Al3Y (P63/mmc), 0.2 at.% excess Al by r2SCAN + transition-state theory with r2SCAN vibrations (remark: this method missed its lab check on diffusion in compounds; a lower path may exist) => Arrhenius activation energy at 300 °C of the net-transport (not tracer) diffusivity of Y (along c) 3.56 eV, log10 of the net-transport (not tracer) diffusivity of Y in cm²/s at 100 °C (along c) -50.1, log10 of the net-transport (not tracer) diffusivity of Y in cm²/s at 300 °C (along c) -33.4, log10 of the net-transport (not tracer) diffusivity of Y in cm²/s at 400 °C (along c) -28.7, prefactor of the net-transport (not tracer) diffusivity of Y (along c) 0.009 cm²/s, activation volume of the net-transport (not tracer) diffusivity of Y (along c) 1.18 atomic volumes